Calculated properties

When a Ga atom (with a share of the trapped electrons; neighbours O at 1.91, 1.93 and 1.94 Å; nearest metal Zn at 2.57 Å; 1.86 Å from the defect) at an O vacancy (charge 0; the missing O was bonded to 1 In, 2 Ga and 1 Zn; nearest metals Zn at 1.7 Å, Ga at 1.8 Å, Ga at 1.9 Å, In at 2.5 Å and Zn at 3.7 Å) in InGaZnO4 in a low-density amorphous state at 5.24 g/cm³ is calculated with HSE06 ΔSCF on r2SCAN geometries (remark: not checked against measurements; a learned potential made the glass), the Ga 2p core-level binding energy shift relative to the Ga average in the defect-free film is -0.42 eV.

When a Ga atom (bonded to 3 O at 1.81 to 1.90 Å and 1 N at 2.03 Å; 5.4 Å from the defect's centre; 1.2 Å into the amorphous SiO2 from the interface at the N face (000-1) of GaN) at interstitial H (charge +1; 2.4 Å into the amorphous SiO2 from the interface at the N face (000-1) of GaN) in a stack of SiO2 on the polar planes of GaN is calculated with PBEsol ΔSCF on HSE06 geometries (remark: atoms' shifts narrowly missed their lab check; one small model of the interface; includes this model's interface dipole), the Ga 2p core-level shift (CLS) from the mean binding energy inside the GaN in the absence of the defect is 0.84 eV, the gallium 2p chemical shift excluding final-state screening, referred to the average photoemission line inside the GaN without the defect is 0.01 eV and the screening contribution to the Ga 2p core-level shift, referenced to the average inside the GaN without the defect is 0.83 eV.

We ran HSE06 ΔSCF on r2SCAN geometries on a Ga atom (neighbours O at 1.80, 1.80, 1.85 and 1.91 Å; nearest metal Zn at 2.98 Å; 2.42 Å from the defect) at interstitial H (charge +1; as a hydroxyl; nearest metals Ga at 2.4 Å, Zn at 2.5 Å, Ga at 3.2 Å, In at 3.3 Å and In at 3.6 Å) in a-InGaZnO (In:Ga:Zn = 1:1:2) (remark: not checked against measurements; a learned potential made the glass; without the cell's charged background, about 0.2 eV higher per unit of positive charge) and found that its Ga 2p core-level binding energy shift relative to the Ga average in the defect-free film is 0.19 eV.

When the Sn_Ga–N_i pair in wurtzite gallium mononitride (charge 0, atom: Ga with 5 N at 1.94 to 2.00 Å, 2.0 Å from the defect) is calculated with HSE06 ΔSCF on r2SCAN geometries (remark: such values missed their lab check, which had only other elements), the Ga 2p binding energy shift with respect to the pristine bulk is -0.33 eV.

We ran r2SCAN ΔSCF on a Ga atom (neighbours O at 1.84, 1.84, 1.87 and 1.87 Å; nearest metal Zn at 2.86 Å; 3.72 Å from the defect) at interstitial H (charge +1; as a hydroxyl; nearest metals Zn at 2.3 Å, Zn at 2.3 Å, Zn at 2.5 Å, In at 2.6 Å and In at 2.7 Å) in a-InGaZnO (In:Ga:Zn = 3:1:2) (remark: not checked against measurements; a learned potential made the glass; without the cell's charged background, about 0.2 eV higher per unit of positive charge) and found that its Ga 2p core-level binding energy shift relative to the Ga average in the defect-free film is -0.02 eV.

We ran LAK ΔSCF on r2SCAN geometries on a Ga atom (neighbours O at 1.89, 1.90, 1.93 and 1.96 Å; H at 1.74 Å; nearest metal Zn at 2.78 Å; 1.74 Å from the defect) at interstitial H (charge -1; as H on metal; nearest metals Ga at 1.7 Å, Ga at 1.8 Å, In at 2.7 Å, Zn at 3.0 Å and Ga at 3.3 Å) in a-InGaZnO (In:Ga:Zn = 2:1:2) (remark: not checked against measurements; a learned potential made the glass; usually not the lowest form at this charge; without the cell's charged background, about 0.2 eV higher per unit of positive charge) and found that its Ga 2p core-level binding energy shift relative to the Ga average in the defect-free film is -0.06 eV.

We ran HSE06 ΔSCF on r2SCAN geometries on a Ga atom (neighbours O at 1.84, 1.85 and 1.92 Å; H at 1.58 Å; nearest metal Zn at 3.00 Å; 1.58 Å from the defect) at interstitial H (charge -1; as H on metal; nearest metals Ga at 1.6 Å, Zn at 2.1 Å, Ga at 2.7 Å, Ga at 3.1 Å and Ga at 3.2 Å) in a-InGaZnO (In:Ga:Zn = 1:2:1) (remark: not checked against measurements; a learned potential made the glass; usually not the lowest form at this charge; includes a lasting rearrangement of the glass; without the cell's charged background, about 0.2 eV higher per unit of positive charge) and found that its Ga 2p core-level binding energy shift relative to the Ga average in the defect-free film is -0.67 eV.

We ran LAK ΔSCF on r2SCAN geometries on a Ga atom (with a share of the trapped electrons; neighbours O at 1.83, 1.86 and 2.04 Å; nearest metal Ga at 2.41 Å; 1.7 Å from the defect) at an O vacancy holding one H (charge -1; as H on metal; the missing O was bonded to 1 In, 2 Ga and 1 Zn; nearest metals Ga at 1.7 Å, Ga at 1.7 Å, Zn at 1.9 Å, In at 2.6 Å and Ga at 3.2 Å) in amorphous In-Ga-Zn oxide (In:Ga:Zn = 1:3:6) (remark: not checked against measurements; a learned potential made the glass; metals trap two of the electrons, and in HSE06 such forms are almost never as stable as charge +1; without the cell's charged background, about 0.2 eV higher per unit of positive charge) and found that its Ga 2p core-level binding energy shift relative to the Ga average in the defect-free film is -0.66 eV.

We ran HSE06 ΔSCF on r2SCAN geometries on a Ga atom (neighbours O at 1.86, 1.92, 1.94, 1.98 and 2.04 Å; nearest metal In at 3.07 Å; 2.44 Å from the defect) at interstitial H (charge +1; as a hydroxyl; nearest metals Ga at 2.4 Å, In at 2.5 Å, Ga at 2.5 Å, In at 2.5 Å and In at 2.6 Å) in amorphous In-Ga oxide (In:Ga = 3:1) (remark: not checked against measurements; a learned potential made the glass; the structure isn't a minimum in HSE06; without the cell's charged background, about 0.2 eV higher per unit of positive charge) and found that its Ga 2p core-level binding energy shift relative to the Ga average in the defect-free film is 0.44 eV.

We ran PBEsol ΔSCF on r2SCAN geometries on the N_As–H_i pair in ZB gallium monoarsenide (charge +1, atom: Ga with 1 N at 2.07 Å and 3 As at 2.44 to 2.51 Å, 2.1 Å from the defect) (remark: such values missed their lab check, which had only other elements; one k-point can split like atoms by about 0.3 eV) and found that its Ga 2p binding energy shift with respect to the pristine bulk is 0.47 eV.

When the Si_Ga–O_i pair in β-gallium sesquioxide (C2/m) (charge -1, on the Ga site with 4 O at 1.84 to 1.87 Å, atom: Ga with 5 O at 1.87 to 1.99 Å, 1.9 Å from the defect) is calculated with r2SCAN ΔSCF (remark: such values missed their lab check, which had only other elements), the gallium 2p core-electron binding energy minus its value at the same site in the defect-free lattice is -0.70 eV, the Ga 2p core-level binding energy shift relative to the average over Ga sites in the perfect crystal is -0.66 eV, the initial-state component of the gallium 2p XPS chemical shift, referenced to the same crystallographic site in the defect-free host is -0.73 eV and the final-state relaxation contribution to the Ga 2p BE shift from the perfect-lattice value at the same site is 0.03 eV.

When a Ga atom (with a share of the trapped electrons; neighbours O at 1.91, 1.98, 2.00 and 2.13 Å; nearest metal Ga at 2.67 Å; 1.66 Å from the defect) at an O vacancy (charge 0; the missing O was bonded to 1 In and 2 Ga; nearest metals Ga at 1.3 Å, Ga at 1.7 Å, In at 2.5 Å, Ga at 3.1 Å and Ga at 3.4 Å) in a-InGaZnO (In:Ga:Zn = 1:4:1) is calculated with HSE06 ΔSCF on r2SCAN geometries (remark: not checked against measurements; a learned potential made the glass), the Ga 2p core-level binding energy shift relative to the Ga average in the defect-free film is -0.25 eV.

When a Ga atom (bonded to 4 O at 1.79 to 1.85 Å; 3.1 Å from the defect's centre; 2.1 Å into the amorphous InGa3Zn2O8 from the interface) at C on O's site with added H (charge +3; 0.7 Å into the amorphous InGa3Zn2O8 from the interface) in a stack of HfO2 on InGa3Zn2O8 (both amorphous) is calculated with r2SCAN ΔSCF on HSE06 geometries (remark: atoms' shifts narrowly missed their lab check; one small model of the interface; includes a wider rearrangement of the stack; atoms move off their sites; a lower structure may be missing), the Ga 2p chemical shift relative to the same atom in the absence of the defect is 0.73 eV.

When the nearest metal to an H on metal at interstitial H (charge -1) in non-crystalline Ga-Zn oxide of metal composition Ga:Zn = 2:1 is calculated with HSE06 ΔSCF on r2SCAN geometries (remark: not checked against measurements; a learned potential made the glass; without the cell's charged background, about 0.2 eV higher per unit of positive charge; most sites include a lasting rearrangement of the glass; most sites probably have a lower form), the site-averaged Ga 2p CLS (4 Ga sites, site BE minus mean Ga BE in the defect-free film) is -0.09 eV, the Ga 2p BE shift vs. the defect-free film's Ga mean (lowest of 4 Ga sites) is -0.47 eV and the maximum ΔEB(Ga 2p) over 4 Ga-occupied sites, referenced to the mean for Ga in the defect-free film is 0.19 eV.

We ran LAK ΔSCF on r2SCAN geometries on a Ga atom (neighbours O at 1.85, 1.86, 1.87 and 1.90 Å; nearest metal Zn at 3.07 Å) in a-InGaZnO (In:Ga:Zn = 1:1:4) (no defects, quench #2) (remark: not checked against measurements; a learned potential made the glass) and found that its Ga 2p core-level binding energy shift relative to the Ga average in the defect-free film is -0.07 eV.

When a Ga atom (neighbours O at 1.81, 1.87 and 1.93 Å; H at 1.56 Å; nearest metal Zn at 2.87 Å; 1.56 Å from the defect) at an O vacancy holding one H (charge +1; as H on metal; the missing O was bonded to 1 In, 1 Ga and 1 Zn; nearest metals Ga at 1.9 Å, Zn at 2.3 Å, In at 2.6 Å, Zn at 3.0 Å and In at 3.5 Å) in amorphous In-Ga-Zn oxide (In:Ga:Zn = 4:2:3) is calculated with r2SCAN ΔSCF (remark: not checked against measurements; a learned potential made the glass; without the cell's charged background, about 0.2 eV higher per unit of positive charge), the Ga 2p core-level binding energy shift relative to the Ga average in the defect-free film is 0.21 eV.

We ran LAK ΔSCF on r2SCAN geometries on a Ga atom (neighbours O at 1.84, 1.86, 1.86 and 1.89 Å; nearest metal Ga at 3.00 Å) in amorphous In-Ga oxide (In:Ga = 1:5) (defect-free, quenched sample 2) (remark: not checked against measurements; a learned potential made the glass) and found that its Ga 2p core-level binding energy shift relative to the Ga average in the defect-free film is 0.11 eV.

We ran LAK ΔSCF on r2SCAN geometries on a Ga atom (with a share of the trapped electrons; neighbours O at 1.86, 1.88 and 1.95 Å; nearest metal Zn at 2.34 Å; 2.62 Å from the defect) at interstitial H (charge -1; as a hydroxyl; nearest metals Zn at 2.3 Å, Zn at 2.4 Å, Ga at 2.5 Å, Ga at 2.6 Å and In at 2.6 Å) in a-InGaZnO (In:Ga:Zn = 3:1:1) (remark: not checked against measurements; a learned potential made the glass; it may ionize in a larger cell; metals trap two of the electrons, and in HSE06 such forms are almost never as stable as charge +1; without the cell's charged background, about 0.2 eV higher per unit of positive charge) and found that its Ga 2p core-level binding energy shift relative to the Ga average in the defect-free film is -0.73 eV.

When a Ga atom (with a share of the trapped electrons; neighbours O at 1.80, 1.88 and 1.90 Å; nearest metal Zn at 2.56 Å; 1.65 Å from the defect) at an O vacancy (charge 0; the missing O was bonded to 1 Ga and 3 Zn; nearest metals Zn at 1.5 Å, Ga at 1.7 Å, Zn at 1.8 Å, Zn at 2.5 Å and Ga at 3.3 Å) in non-crystalline Ga-Zn oxide of metal composition Ga:Zn = 1:1 is calculated with LAK ΔSCF on r2SCAN geometries (remark: not checked against measurements; a learned potential made the glass), the Ga 2p core-level binding energy shift relative to the Ga average in the defect-free film is -0.56 eV.

We ran LAK ΔSCF on r2SCAN geometries on a Ga atom (with a share of the trapped electrons; neighbours O at 1.90, 1.91 and 1.99 Å; nearest metal In at 2.60 Å; 4.14 Å from the defect) at interstitial H (charge -1; as a hydroxyl; nearest metals In at 2.4 Å, In at 2.5 Å, In at 2.6 Å, Ga at 2.8 Å and In at 3.1 Å) in non-crystalline In-Ga oxide of metal composition In:Ga = 2:1 (remark: not checked against measurements; a learned potential made the glass; the structure isn't a minimum in HSE06; it may ionize in a larger cell; metals trap two of the electrons, and in HSE06 such forms are almost never as stable as charge +1; without the cell's charged background, about 0.2 eV higher per unit of positive charge) and found that its Ga 2p core-level binding energy shift relative to the Ga average in the defect-free film is -0.81 eV.

We ran HSE06 ΔSCF on r2SCAN geometries on a Ga atom (neighbours O at 1.89, 1.95, 2.04 and 2.04 Å; H at 1.58 Å; nearest metal Ga at 2.89 Å; 1.58 Å from the defect) at interstitial H (charge -1; as H on metal; nearest metals Ga at 1.6 Å, In at 2.7 Å, Zn at 2.8 Å, In at 3.1 Å and Ga at 3.5 Å) in a-InGaZnO (In:Ga:Zn = 2:2:1) (remark: not checked against measurements; a learned potential made the glass; usually not the lowest form at this charge; includes a lasting rearrangement of the glass; without the cell's charged background, about 0.2 eV higher per unit of positive charge) and found that its Ga 2p core-level binding energy shift relative to the Ga average in the defect-free film is -0.18 eV.

When a Ga atom (neighbours O at 1.83, 1.93, 1.95 and 2.01 Å; H at 1.81 Å; nearest metal Zn at 2.89 Å; 1.81 Å from the defect) at an O vacancy holding two H (charge +2; as one H on metal and a hydroxyl; the missing O was bonded to 2 In and 1 Ga; nearest metals Ga at 1.9 Å, In at 2.1 Å, In at 2.2 Å, Ga at 3.2 Å and Ga at 3.2 Å) in a-InGaZnO (In:Ga:Zn = 1:3:2) is calculated with LAK ΔSCF on r2SCAN geometries (remark: not checked against measurements; a learned potential made the glass; without the cell's charged background, about 0.2 eV higher per unit of positive charge), the Ga 2p core-level binding energy shift relative to the Ga average in the defect-free film is 0.89 eV.

When a Ga atom (with a share of the trapped electrons; neighbours O at 1.81, 1.85 and 1.93 Å; nearest metal In at 2.67 Å; 1.91 Å from the defect) at an O vacancy (charge 0; the missing O was bonded to 3 In and 1 Ga; nearest metals In at 1.8 Å, Ga at 1.9 Å, In at 2.6 Å, In at 3.4 Å and In at 3.6 Å) in a-InGaZnO (In:Ga:Zn = 2:1:1) is calculated with r2SCAN ΔSCF (remark: not checked against measurements; a learned potential made the glass), the Ga 2p core-level binding energy shift relative to the Ga average in the defect-free film is -0.57 eV.

We ran PBEsol ΔSCF on HSE06 geometries on a Ga atom (bonded to 3 N at 1.99 to 2.03 Å and 1 Al at 2.69 Å; 1.6 Å from the defect's centre; 0.7 Å into the GaN from the interface at the Ga face (0001) of GaN) at an O vacancy (charge 0; 0.8 Å into the amorphous Al2O3 from the interface at the Ga face (0001) of GaN) in a stack of Al2O3 on (0001) GaN (remark: atoms' shifts narrowly missed their lab check; one small model of the interface; the glass has partly ordered) and found that its Ga 2p core-level shift (CLS) from the mean binding energy inside the GaN in the absence of the defect is -0.40 eV, its gallium 2p chemical shift excluding final-state screening, referred to the average photoemission line inside the GaN without the defect is -0.21 eV and its screening contribution to the Ga 2p core-level shift, referenced to the average inside the GaN without the defect is -0.19 eV.